First-principles data

CaNbO3 (R-3m) by DFT (r2SCAN) → atomic volume 12.8 Å³ per atom
ScFe4As2 (P4_2/mnm), (100) facet, 6.9 Å film by hybrid DFT (HSE06) (remark: doubtful) → work function 4.60 eV
Nb3CN2 (P21) by v2-sregTM → density of states N(E) averaged over approximately E_F ± 0.4 eV 0.349 states/eV per atom
chalcopyrite copper indium telluride, manganese replacing indium, 10% Mn by DFT (r2SCAN) → lattice constant a 6.217 Å, unit-cell edge length c 12.44 Å, ⟨d_NN⟩ (dopant site, 4-fold coordination) 2.725 Å, ΔV_atom/V_atom -0.918 %
Mg9InGa2 (P4/mmm) by DFT (PBEsol) → incompressibility 44 GPa
geikielite (MgTiO3) (R-3) by DFT (r2SCAN) → lattice constant a 5.055 Å, unit-cell edge length c 13.86 Å; vs observed: a = 5.054, c = 13.905 Å (geikielite, powder, 298 K, after cooling from 890 C, X-ray diffraction)
AgSbH6 (Fm-3m) by hybrid DFT (HSE06) (remark: doubtful: it includes the strain energy of another functional's geometry) → ΔH_f 0.46 eV atom⁻¹
YPd5Al2 (Fmmm), Ga substituting for Al, 1 in 8 by r2SCAN+rVV10 (remark: doubtful) → density of states N(E) averaged over approximately E_F ± 0.4 eV 0.249 states/eV per atom
Au8ZnAl2 (P-1) by DFT (r2SCAN) → density of states N(E) averaged over approximately E_F ± 0.4 eV 0.236 states/eV per atom
Mo2RuNi (I4/mmm), (100) surface, 5.7 Å film by hybrid DFT (HSE06) → calculated band gap 0.00 eV
VW2GeSi5 (Fmm2), (010) surface, 13.6 Å film by SG4 → work function 4.28 eV
kagome iron germanide, (10-11) facet, 4.8 Å film by DFT (PBEsol) → surface formation energy 1.72 J/m²
DyTl (Pm-3m), (110) facet, 8.0 Å film by DFT (PBEsol) → total magnetic moment per atom 2.28 μB/atom
Ti2Cr2C3 (R-3m) by MACE-MPA-0 (machine-learned potential) (remark: doubtful: the cell is unstable against strain in DFT) → incompressibility 204 GPa
Ta4W5 (P-3m1), (10-10) facet, 15.7 Å film by DFT (PBEsol) → density of states N(E) averaged over approximately E_F ± 0.2 eV 0.815 states/eV per atom
AuSnInSe3 (Cmcm), (010) facet, 13.9 Å film by DFT (LDA) (remark: doubtful: it includes the strain energy of another functional's geometry) → surface formation energy 0.45 J/m²
MgPd7As2Te2 (I4/mmm), selenium replacing tellurium, 1 in 4 by DFT (r2SCAN) → density of states N(E) averaged over approximately E_F ± 0.4 eV 0.396 states/eV per atom
SbBO3, titanium replacing antimony in a sheet, 1 in 6 by DFT (PBEsol) (remark: doubtful) → EA 2.87 eV
Pt3Sn4 (C2/m), (001) facet, 10.8 Å film by PET-OMat-S (machine-learned potential) → surface formation energy 0.70 J/m²
GdNi2O4 (I41/a), neutral O interstitial, 28-atom cell by DFT (r2SCAN) → density of states N(E) averaged over approximately E_F ± 0.4 eV 0.275 states/eV per atom, spin polarization near E_F -58.37 %, total spin moment per cell 32 μ_B, maximum local spin moment 6.748 μ_B
KZnAs (P-6m2), phosphorus replacing arsenic, 1 in 12 by r2SCAN+rVV10 → substitution energy E_sub 0.03 eV
B11 TiAg (P4/nmm), (101) surface, 13.5 Å film by hybrid DFT (HSE06) (remark: doubtful: it includes the strain energy of another functional's geometry) → surface formation energy 1.84 J/m²
SbSnPS6 (R3), Cd substituting for Sb, 1 in 4 by DFT (r2SCAN) → lattice constant a 6.240 Å, unit-cell edge length c 17.18 Å, ⟨d_NN⟩ (dopant site, 6-fold coordination) 2.725 Å, ΔV_atom/V_atom -1.604 %
NaTmS2 (R-3m), (11-20) facet, 3.9 Å film by DFT (r2SCAN) → EA 4.96 eV
TaNbW2 (P4/mmm) by DFT (LDA) → density of states N(E) averaged over approximately E_F ± 0.4 eV 0.724 states/eV per atom
NiVO4 (C2/m), (110) facet, 10.5 Å film by DFT (PBEsol) → total magnetic moment per atom 0.06 μB/atom
Mn3Al10 (P63/mmc), Re substituting for Mn, 1 in 6 by DFT (r2SCAN) → density of states N(E) averaged over approximately E_F ± 0.4 eV 0.386 states/eV per atom, spin polarization near E_F -11.68 %, total spin moment per cell 9.568 μ_B, maximum local spin moment 2.257 μ_B
Sn3Se4 (C2/m), (001) facet, 6.2 Å film by DFT (PBEsol) → surface formation energy 0.52 J/m²
ordered LaIn0.5Ga0.5 (P4/mmm), (110) facet, 5.4 Å film by r2SCAN+rVV10+SOC (remark: doubtful) → density of states N(E) averaged over approximately E_F ± 0.2 eV 0.678 states/eV per atom
Hf3TaS7Se (P3m1), neutral Hf vacancy (site 3 of 3), 36-atom cell, from the pure elements by rVV10 → formation energy E_f 6.38 eV
ordered ZrRhSb0.25As0.75 (P-43m) by GAM → longitudinal wave speed c_L in a polycrystal 5.026 km/s, transverse elastic wave velocity in the polycrystal 2.631 km/s, Debye temperature from elastic wave velocities 325.1 K
Sr2PdAuIn4 (Amm2), nickel replacing palladium, 1 in 4 by PET-OMat-S (machine-learned potential) → substitution energy E_sub 1.17 eV